At the rev-vdW-DF2//r²SCAN+rVV10 level, the reaction [C2H5S]* + Hf(NMe2)4 → NMe2* + [C2H5S]Hf(NMe2)3 (Hf(NMe2)4 = tetrakis(dimethylamido)hafnium) at a full inhibitor layer of diethyl sulfide (bound by Et2S → C2H5S* + C2H5*; 2.7 per nm²), less one molecule per cell, on clean tungsten (110) surface (supercell area of 1.48 nm²) (remark: not checked against measurements; from a constrained structure, not a true saddle; the products lie above the transition state) shows an E_TS relative to the separated reactants of 0.63 eV.